Simulation summary

Task: estimate the ensemble Monte Carlo (on r2SCAN's valleys corrected by HSE06) result for Li$_2$Rb$_2$GeO$_4$ [P-1].
Answer: drop in electron drift velocity from its peak to its value at twice the peak field at 600 K 25 %, maximum electron drift velocity (T = 600 K) 1.285 10⁷ cm/s, field strength at which the electron drift velocity rises to 90% of its maximum (T = 600 K) 710 kV/cm, Monte Carlo electron mobility along the field at 600 K 18 cm² V⁻¹ s⁻¹, electric field at peak electron drift velocity at 600 K 960 kV/cm and electron ⟨E⟩ at 100 kV/cm, 600 K 0.083 eV